First-principles data

[DFT (r2SCAN)] amorphous indium gallium oxide with an atomic In:Ga ratio of 1:5, Ga atom (bonded to 4 O and 1 H; to 5 O without the defect; 2.02 Å from the defect) at an O vacancy holding two H (charge +2; as one H on metal and a hydroxyl; the missing O was bonded to 3 Ga; nearest metals Ga at 1.8 Å, Ga at 2.1 Å, Ga at 2.1 Å, Ga at 3.1 Å and Ga at 3.6 Å) (remark: not checked against measurements; a learned potential made the glass; without the cell's charged background, about 0.2 eV higher per unit of positive charge; with the core hole its sign may differ): initial-state Ga 1s binding-energy shift (relative to its element's mean in the defect-free film) = 0.49 eV, initial-state Ga 1s binding-energy shift (relative to the same atom without the defect) = 0.35 eV
[r²SCAN ΔSCF on r²SCAN+rVV10 geometries] fluorinated anatase TiO₂(101) slab with F densities of 5.2 nm⁻² (terminal) and 5.2 nm⁻² (bridging), C atom (bonded to H and 2 C) of intact adsorbed acetylacetone (enol), areal coverage of 0.86 per square nanometer (remark: not checked against measurements; a bond of the surface opens): core-level C 1s binding-energy shift (relative to C bonded to H and 2 C in gaseous Hacac) = 1.21 eV, initial-state part of the C 1s shift (relative to C bonded to H and 2 C in gaseous Hacac) = 2.42 eV, final-state (screening) part of the C 1s shift (relative to C bonded to H and 2 C in gaseous Hacac) = -1.21 eV
[LAK on r²SCAN geometries] amorphous indium zinc oxide with an atomic In:Zn ratio of 2:1, O atom (bonded to 3 In and 1 Zn at 2.05 to 2.17 Å), pristine, quenched model 3 (remark: such values missed their lab check; a learned potential made the glass): quadrupole coupling C_Q of ¹⁷O = 1.58 MHz
[r²SCAN+rVV10] shorted metal-ferroelectric-metal structure of Pca2_1 HfO₂(111) with Ru(0001) as top and bottom electrodes, 6 cation planes thick, hcp Ru strained to fit the film, abrupt single-domain model, polarization counted from cubic fluorite, polarized from bottom to top, with one O vacancy just under cation plane 2 from the bottom (by its place in the cubic fluorite), on a site that is threefold in the bulk, one per 45 Å², neutral cell (remark: not checked against measurements; the defect may be spread over several sites): distance from the emptied site to the nearest O (after relaxation) = 1.51 Å, distance from the emptied site to the nearest Hf (after relaxation) = 2.09 Å
[r²SCAN+rVV10] β-ZrF4(-111), ligand transfer F* + SOCl2 → Cl* + SOFCl, which hands Cl to a top Zr atom (originally bonded to 6 F), 1.80 nm² cell (remark: not checked against measurements; includes a rearrangement after desorption): desorption energy of the gaseous product = -0.26 eV
[binary-encounter-Bethe (BEB) theory on Hartree-Fock orbitals with an ωB97M-V threshold] gaseous Ge(hmds)(OH), name: (bis(trimethylsilyl)amido)(hydroxo)germanium (remark: this method missed its lab check): peak total electron-impact ionization cross section = 30.1 Å²
[DFT (r2SCAN)] Si3Ge (P-4m2) with N on 3.12% of the Ge sites (3.8×10²⁰ cm⁻³), ordered alloy, periodic array of neutral dopants, at the undoped r2SCAN lattice, site symmetry m, no spin-orbit coupling (remark: not checked against measurements; another form is close in energy, and other methods may prefer it; the conduction band edge is ill-defined): shift on doping of the lowest level into which the conduction band edge splits (minority spin) = -0.259 eV, spectral weight of the lowest level into which the conduction band edge splits (minority spin) = 27 %, shift on doping of the second-lowest level into which the conduction band edge splits (minority spin) = 0.090 eV, spectral weight of the second-lowest level into which the conduction band edge splits (minority spin) = 67 %
[hybrid DFT (HSE06)] c-elemental silicon, complex of As at a substitutional site and Se at a substitutional site, charge 0, spin 1/2, about C3v symmetry, nucleus: Si with 4 Si at 2.36 Å, 3.68 Å from the atom with the most spin, mean of 6 alike (remark: probably depends on the cell's size; the isotropic part lacks core polarization): isotropic ²⁹Si hyperfine coupling a = -14.6 MHz, axial ²⁹Si hyperfine coupling b (A∥ = a + 2b) = -0.69 MHz